DFT results

Formula; Space group; System; Theory; Result
inverse spinel In2MgS4; Imma; -; G0W0 with spin-orbit coupling; calculated band gap Eg 2.3 eV
InZr2N; P63/mmc; -; r2SCAN; "r2SCAN electron-phonon resistivity at 300 K in the lowest-resistivity direction 30.50 micro-ohm cm; ρ_max/ρ_min over crystal directions in r2SCAN 1.10; phonon-limited resistivity at 77 K from the Ziman formula (r2SCAN) 4.01 micro-ohm cm; r2SCAN phonon-limited TCR at 300 K 0.395 % per K; r2SCAN Drude scattering time τ at 300 K 11.1 fs; r2SCAN plasma frequency 3.74 eV"
WOF6(001) surface; Cm; -; r²SCAN+U+rVV10; surface energy γ 0.1 J m-2
Ni2Ba3O6; R-3c; temperature: 300; Boltzmann equation in PET-OMat, on a structure that the potential relaxed and DFT didn't; "mean frequency-normalised phonon linewidth at 300 K from MLIP-based Boltzmann transport 4.83 %; ratio of coherences' conductivity κC to total lattice thermal conductivity at 300 K (Boltzmann equation, machine-learned force field) 14.57 %; 4ph share of the total scattering rate of heat-carrying phonons at 300 K (phonon BTE with an ML potential) 7.6 %; cutoff MFP giving half of the total lattice thermal conductivity at 300 K by the BTE with a machine-learned force field 21.2 nm"